nickel monosilicide [Pmmn, No. 59] (+2.25% shear, axes [001] and [010]) was studied in DFT (LDA), where its density of states within about 0.2 eV of the Fermi level equals 0.279 states/eV per atom and its mean Fermi velocity equals 5.880 10⁵ m/s.

Al6Cu3Co [P3m1, No. 156] was studied in LAK, where its density of states within about 0.2 eV of the Fermi level equals 0.174 states/eV per atom.